First-principles data

[r2SCAN] ordered V₃Ge₀.₅Si₀.₅ (Pm3̄, cubic): density = 6.48 g/cm³, energy above competing phases = -1 meV/atom, cohesive energy = 5.02 eV/atom, states at Fermi level = 1.13 per eV per atom
[r2SCAN] tetragonal Mn₂B(321) surface: surface energy = 2.7 J/m²
[r2SCAN] Mg2CdO3 (Immm): bulk modulus = 157 GPa
[AMSET without the carriers' screening of phonons (r2SCAN's bands fitted to HSE06's, with spin-orbit coupling)] Al₂SiTe (I4̄2d, tetragonal): share of polar phonons in the pure crystal's scattering of holes at 900 K = 84 %, ratio of the best axis's peak power factor with holes at 900 K by AMSET to the worst axis's at that doping = 1.1, peak power factor with holes at 900 K by AMSET along the best axis = 44.2 μW/(cm K²), conductivity with 10¹⁹ holes per cm³ at 900 K by AMSET = 43 S/cm, mobility with 10¹⁹ holes per cm³ at 900 K by AMSET = 27 cm²/(V s)
[r2SCAN] ScHf₃(201) surface (Cmcm, orthorhombic): work function = 3.5 eV
[DD-r2SCANH with spin-orbit coupling] Na₂CuAs (Cmcm, orthorhombic): calculated band gap = 1.4 eV
[r2SCAN+rVV10] Hg2CdSe3 (Cc): formation energy = -0.4 eV per atom
[r2SCAN] Mn₂CoGe (Imm2, orthorhombic): volume = 13 Å³ per atom
[r2SCAN+rVV10] AuIn₅Se₄S₄ (P4̄2m, tetragonal): volume = 27 Å³ per atom
[r2SCAN+rVV10, harmonic] AgIn₃As₂Se₂ (P4̄m2, tetragonal): lowest phonon among the waves that double the cell (negative if imaginary) by r2SCAN = 17 cm⁻¹, highest phonon at Γ without the LO shift by r2SCAN = 228 cm⁻¹, lowest optical phonon at Γ (negative if imaginary) by r2SCAN = 26 cm⁻¹, mean phonon frequency by r2SCAN = 134 cm⁻¹, zero-point energy by r2SCAN = 25.0 meV per atom, ratio of the lowest phonon gap's upper edge to its lower by r2SCAN with dispersion forces (1 if there is no gap) = 1
[r2SCAN+rVV10] BaPd₂Bi (Pmmn, orthorhombic): spin polarisation of the current, negative for the minority spin = 0.00 %, root-mean-square Fermi velocity = 5.20 10⁵ m/s, lowest plasma frequency of any direction = 1.73 eV, resistivity times mean free path = 23.4 10⁻¹⁶ Ω m², resistivity times mean free path, along the best axis = 13.6 10⁻¹⁶ Ω m², resistivity times mean free path, along the worst axis = 57.2 10⁻¹⁶ Ω m²
[r2SCAN] Tb₂CTe (P6₃/mmc, hexagonal): formation energy = -1.1 eV per atom
[r2SCAN] Cu2ZrIn (Fm-3m): product of λ and the phonons' mean square energy in r2SCAN = 74 meV², logarithmic mean energy of the phonons that couple in r2SCAN = 13.0 meV
[HSE06] Rb₃PdO₂ (P4₁2₁2, tetragonal): calculated band gap = 1.7 eV
[HSE06] wallisite TlPbCuAs₂S₅: volume = 25 Å³ per atom
[r2SCAN+rVV10] Ag3Bi7S12 (C2/m): bulk modulus = 51 GPa
[phonons at Γ and the response to a field (r2SCAN)] KGe (I41/acd): static permittivity, as AMSET was given it = 11.3, polar phonon's effective energy = 15 meV
[r2SCAN] monoclinic Y₂WO₆: shear modulus = 79 GPa, Young's modulus = 205 GPa
[r2SCAN+U] double perovskite Ca₂FeWO₆: formation energy = -2.7 eV per atom
[r2SCAN] Bi₂O₂(SO₄) (C2/c, monoclinic): density = 7.68 g/cm³, energy above competing phases = -44 meV/atom, cohesive energy = 4.21 eV/atom
[r2SCAN] Ca₂IrO₅(210) surface (Pnma, orthorhombic): ionization energy = 5.5 eV
[DD-r2SCANH with spin-orbit coupling] Zr3TiO8 (I-42m): excess of the least direct gap over the band gap by DD-r2SCANH = 0.10 eV
[r2SCAN+D4] Nb₂SbS₁₀ (P2₁2₁2, orthorhombic): density = 2.88 g/cm³, energy above competing phases = 80 meV/atom
[HSE06] Ba₄Bi₂O (I4mm, tetragonal): calculated least direct gap = 1.07 eV